DFT results

amorphous InGaZnO4 (cooled at 3 K/ps), O atom (bonded to 1 In, 1 Ga and 1 Zn; to 1 In, 1 Ga and 2 Zn without the defect; 2.71 Å from the defect) at an O vacancy (charge +2; the missing O was bonded to 1 In, 2 Ga and 1 Zn; nearest metals In at 2.2 Å, Zn at 2.4 Å, Ga at 2.5 Å, Ga at 2.8 Å and In at 3.1 Å)
functional: r2SCAN
remark: such values missed their lab check; a learned potential made the glass
nuclear quadrupole coupling constant C_Q of ¹⁷O: 4.43 MHz
asymmetry parameter η of the electric field gradient tensor: 0.81

amorphous indium zinc oxide with an atomic In:Zn ratio of 5:1, O atom (bonded to 4 In at 2.07 to 2.28 Å), melt-quench model no. 2, without defects
functional: LAK on r²SCAN geometries
remark: such values missed their lab check; a learned potential made the glass
nuclear quadrupole coupling constant C_Q of ¹⁷O: 3.58 MHz

amorphous mixed oxide of indium, gallium and zinc in the atomic proportions 2:1:1, O atom (bonded to 2 In and 2 Zn; 3.22 Å from the defect) at interstitial H (charge -1; as H on metal; nearest metals In at 1.8 Å, In at 2.3 Å, Zn at 2.4 Å, Zn at 3.0 Å and Zn at 3.1 Å)
functional: r2SCAN
remark: such values missed their lab check; a learned potential made the glass; usually not the lowest form at this charge; the sign means little, as η is near 1
nuclear quadrupole coupling constant C_Q of ¹⁷O: -1.67 MHz
asymmetry parameter η of the electric field gradient tensor: 0.92

amorphous mixed oxide of indium, gallium and zinc in the atomic proportions 3:1:1, O atom (bonded to 3 In and 1 Zn; 2.85 Å from the defect) at an O vacancy holding one H (charge +1; as H on metal; the missing O was bonded to 2 In and 1 Zn; nearest metals In at 1.9 Å, In at 2.2 Å, Zn at 3.0 Å, Ga at 3.2 Å and In at 3.7 Å)
functional: LAK on r²SCAN geometries
remark: such values missed their lab check; a learned potential made the glass; includes a lasting rearrangement of the glass
nuclear quadrupole coupling constant C_Q of ¹⁷O: 2.89 MHz

amorphous mixed oxide of indium, gallium and zinc in the atomic proportions 1:3:6, O atom (of a hydroxyl; neighbours Zn at 1.94 Å (which has 3 O), Zn at 2.01 Å (4 O), Zn at 2.15 Å (4 O); H at 0.994 Å; 0.99 Å from the defect) at interstitial H (charge +1; as a hydroxyl; nearest metals Zn at 2.4 Å, Zn at 2.5 Å, Zn at 2.5 Å, Zn at 2.6 Å and Ga at 2.8 Å)
functional: HSE06 on r²SCAN geometries
remark: such values missed their lab check; a learned potential made the glass
nuclear quadrupole coupling constant C_Q of ¹⁷O: -4.57 MHz
asymmetry parameter η of the electric field gradient tensor: 0.81

amorphous mixed oxide of indium, gallium and zinc in the atomic proportions 2:2:1, O atom (bonded to 1 In, 1 Ga and 1 Zn at 1.79 to 2.08 Å), melt-quench model no. 1, without defects
functional: r2SCAN
remark: such values missed their lab check; a learned potential made the glass
nuclear quadrupole coupling constant C_Q of ¹⁷O: 5.23 MHz
asymmetry parameter η of the electric field gradient tensor: 0.65

amorphous mixed oxide of indium, gallium and zinc in the atomic proportions 1:1:4, O atom (bonded to 2 In and 1 Zn at 1.89 to 2.05 Å), melt-quench model no. 1, without defects
functional: r²SCAN with semicore states
remark: such values missed their lab check; a learned potential made the glass
nuclear quadrupole coupling constant C_Q of ¹⁷O: 4.79 MHz

amorphous In-Zn oxide (In:Zn = 1:5), O atom (bonded to 1 In and 3 Zn; 3.65 Å from the defect) at interstitial H (charge +1; as a hydroxyl; nearest metals Zn at 2.4 Å, Zn at 2.5 Å, Zn at 2.5 Å, Zn at 2.6 Å and Zn at 2.7 Å)
functional: LAK on r²SCAN geometries
remark: such values missed their lab check; a learned potential made the glass; includes a lasting rearrangement of the glass
nuclear quadrupole coupling constant C_Q of ¹⁷O: -2.53 MHz

amorphous gallium zinc oxide with an atomic Ga:Zn ratio of 1:5, O atom (neighbours Ga at 1.85 Å (which has 4 O), Zn at 1.91 Å (4 O), Zn at 1.98 Å (3 O); 2.44 Å from the defect) at an O vacancy (charge 0; the missing O was bonded to 1 Ga and 3 Zn; nearest metals Zn at 1.3 Å, Zn at 1.6 Å, Zn at 1.8 Å, Ga at 2.3 Å and Zn at 3.3 Å)
functional: LAK on r²SCAN geometries
remark: such values missed their lab check; a learned potential made the glass
nuclear quadrupole coupling constant C_Q of ¹⁷O: 3.41 MHz
asymmetry parameter η of the electric field gradient tensor: 0.32

amorphous gallium zinc oxide with an atomic Ga:Zn ratio of 2:1, O atom (bonded to 2 Ga and 1 Zn; 2.62 Å from the defect) at an O vacancy holding one H (charge +1; as H on metal; the missing O was bonded to 2 Ga and 1 Zn; nearest metals Ga at 1.8 Å, Zn at 2.2 Å, Ga at 2.8 Å, Ga at 3.1 Å and Ga at 3.3 Å)
functional: r2SCAN
remark: such values missed their lab check; a learned potential made the glass
nuclear quadrupole coupling constant C_Q of ¹⁷O: 4.64 MHz
asymmetry parameter η of the electric field gradient tensor: 0.74

amorphous In-Zn oxide (In:Zn = 1:1), O atom (bonded to 2 In and 1 Zn; 3.97 Å from the defect) at an O vacancy holding one H (charge +1; as H on metal; the missing O was bonded to 1 In and 3 Zn; nearest metals Zn at 1.7 Å, In at 2.2 Å, Zn at 2.4 Å, Zn at 2.5 Å and In at 3.3 Å)
functional: r2SCAN
remark: such values missed their lab check; a learned potential made the glass; the sign means little, as η is near 1
nuclear quadrupole coupling constant C_Q of ¹⁷O: 3.67 MHz
asymmetry parameter η of the electric field gradient tensor: 0.97

amorphous mixed oxide of indium, gallium and zinc in the atomic proportions 4:1:1, O atom (bonded to 3 In and 1 Zn; to 2 In and 1 Zn without the defect; 3.86 Å from the defect) at an O vacancy holding one H (charge +1; as H on metal; the missing O was bonded to 3 In and 1 Zn; nearest metals Zn at 1.9 Å, In at 2.1 Å, In at 2.2 Å, In at 2.4 Å and In at 3.6 Å)
functional: r2SCAN
remark: such values missed their lab check; a learned potential made the glass
nuclear quadrupole coupling constant C_Q of ¹⁷O: -1.76 MHz
asymmetry parameter η of the electric field gradient tensor: 0.47

amorphous mixed oxide of indium, gallium and zinc in the atomic proportions 2:3:1, O atom (bonded to 1 In, 1 Ga and 1 Zn at 1.82 to 2.10 Å), melt-quench model no. 1, without defects
functional: r²SCAN with semicore states
remark: such values missed their lab check; a learned potential made the glass
nuclear quadrupole coupling constant C_Q of ¹⁷O: 3.81 MHz

amorphous In-Ga-Zn oxide (In:Ga:Zn = 1:3:2), O atom (bonded to 1 In and 2 Ga; 3.15 Å from the defect) at an O vacancy holding one H (charge -1; as H on metal; the missing O was bonded to 2 In, 1 Ga and 1 Zn; nearest metals Ga at 1.8 Å, In at 1.9 Å, Zn at 2.6 Å, In at 3.0 Å and Ga at 3.6 Å)
functional: r2SCAN
remark: such values missed their lab check; a learned potential made the glass; it may ionize in a larger cell; metals trap two of the electrons, and in HSE06 such forms are almost never as stable as charge +1
nuclear quadrupole coupling constant C_Q of ¹⁷O: 3.90 MHz
asymmetry parameter η of the electric field gradient tensor: 0.76

amorphous indium gallium oxide with an atomic In:Ga ratio of 3:1, O atom (bonded to 4 In; 2.70 Å from the defect) at an O vacancy (charge +2; the missing O was bonded to 3 In; nearest metals In at 2.3 Å, In at 2.5 Å, In at 2.6 Å, In at 2.6 Å and Ga at 3.5 Å)
functional: LAK on r²SCAN geometries
remark: such values missed their lab check; a learned potential made the glass
nuclear quadrupole coupling constant C_Q of ¹⁷O: 3.99 MHz

amorphous indium gallium oxide with an atomic In:Ga ratio of 2:1, O atom (bonded to 2 In and 1 Ga; 3.38 Å from the defect) at an O vacancy (charge 0; the missing O was bonded to 1 In and 2 Ga; nearest metals In at 1.7 Å, Ga at 1.8 Å, Ga at 2.5 Å, Ga at 3.3 Å and In at 3.4 Å)
functional: r2SCAN
remark: such values missed their lab check; a learned potential made the glass; includes a lasting rearrangement of the glass
nuclear quadrupole coupling constant C_Q of ¹⁷O: 3.66 MHz
asymmetry parameter η of the electric field gradient tensor: 0.09